Computed values

Hf3Ti4N7 (Immm), strained +3.6% in shear between [100] and [010] | r²SCAN | calculated VBM–CBM gap: 0.00 eV
YbReMnSb2 (P3m1), at 4 GPa | GGA-PBE (remark: 4f levels left out) | calculated VBM–CBM gap: 0.00 eV
ordered Ge0.25Si0.75C (P3m1) | HSE06@PBE | calculated VBM–CBM gap: 2.92 eV
InTe (indium(II) telluride), two-dimensional (2D) nanosheet, keeping the InSe lattice | GGA-PBEsol | calculated VBM–CBM gap: 1.04 eV
Nb5C6 (P63/mcm), on the lattice of Nb5N6 | optB88-vdW | calculated VBM–CBM gap: 0.00 eV
cubic indium zinc sulfide (Fd-3m) | HSE | calculated VBM–CBM gap: 2.49 eV [measured: band gap 2.4 eV (spinel, 80 K, photoluminescence and resonant Raman)]
3C-carborundum (F-43m), ε_biax = +0.5% in the (111) plane | GW (G0W0 from PBE) | calculated VBM–CBM gap: 2.09 eV [measured: unstrained SiC (β (cubic, 3C), F-43m): band gap 2.3 eV]
Hf2Nb2CN3 (Pm), (001) biaxial strain, ε∥ = +1.5%, ε⊥ = 0 | GGA-PBEsol | calculated VBM–CBM gap: 0.00 eV